GeBiSbTe4 [R3m], 2D form, 1L / DFT (LDA) / IP: 5.25 eV
(0001) alpha-quartz silicon(IV) oxide surface, d_slab = 7.3 Å / DFT-PBEsol / IP: 8.50 eV; vs measured: SiO2 (amorphous): ionisation energy 9.4 eV
Si2CGe [Pmn21], (100) surface, 10.1 Å film / DFT-r2SCAN / IP: 5.07 eV
ZrHf2S6, 2D form / DFT-PBEsol / IP: 6.31 eV
ilmenite-type ZnSnO3 [R-3], (10-11) surface, 8.9 Å film / PBE+D3 / IP: 6.52 eV
(10-11) Mg2CaSb2 surface [P-3m1], d_slab = 10.6 Å / DFT-r2SCAN / IP: 5.14 eV
Sb6SSe4Te4, Si_Sb defect (site 3 of 4) in a sheet, x_Si = 16.7% / r2SCAN+D3(BJ)-ATM (remark: doubtful) / IP: 4.88 eV
cesium strontium bromide (CsSrBr3) [Pnma], (001) surface, d_slab = 8.1 Å / HSE06@PBE / IP: 7.21 eV
(010) Sb4SeTe5 surface [C2/m], d_slab = 4.2 Å / DFT-r2SCAN / IP: 5.17 eV
(110) B3 aluminium antimonide surface, d_slab = 13.2 Å / DFT-PBEsol / IP: 4.88 eV; vs measured: ionisation energy 5.22 eV (single crystal, (110) face, 2e+17 carriers per cm³, 300 K, p-type, photoemission threshold)
TiHfS4 [P2/m], 2D form, 2L / HSE03 / IP: 6.47 eV
Al2TeSe, 2D form / DFT (LDA) (remark: doubtful) / IP: 5.56 eV
MoO2Br2 [Cc], sheet, 2 layers / HSE06@PBE / IP: 7.61 eV
AlGaMgO4 [R3m], (11-20) surface, 4.8 Å film / DFT-PBE / IP: 6.44 eV
(010) SnSi2Ge3 surface [Imm2], H-capped slab of thickness 18.0 Å / SCAN / IP: 4.24 eV
titanium orthosilicate (TiSiO4) [Cmmm], (010) surface, d_slab = 15.6 Å / DFT (LDA) / IP: 7.80 eV
Sn2SSe, 2D form / DFT-HSE06 (remark: doubtful) / IP: 4.66 eV
(100) BCT-zinc monoxide surface, d_slab = 5.6 Å / HSE06@PBE / IP: 7.00 eV; vs measured: ZnO (P63mc): ionisation energy 7.3 eV (n-type, photoelectric emission)
GaAlP2 [P-4m2], (100) surface, 13.6 Å film / HSE06@PBE / IP: 5.98 eV
(11-20) AlInAsP surface [P3m1], d_slab = 4.1 Å / DFT-PBE / IP: 5.64 eV
(110) chalcopyrite-type zinc tin antimonide surface, d_slab = 4.4 Å / DFT (LDA) / IP: 4.96 eV
Ge2Sb4SeTe7 [Cm], 2D form, 1L / DFT-HSE06 (remark: doubtful) / IP: 4.73 eV
(11-20) GaInN2 surface [P3m1], d_slab = 6.7 Å / HSE06@PBE / IP: 6.16 eV
(11-20) delafossite CuLaO2 surface [R-3m], d_slab = 5.7 Å / PBE+U+D3(BJ) / IP: 3.37 eV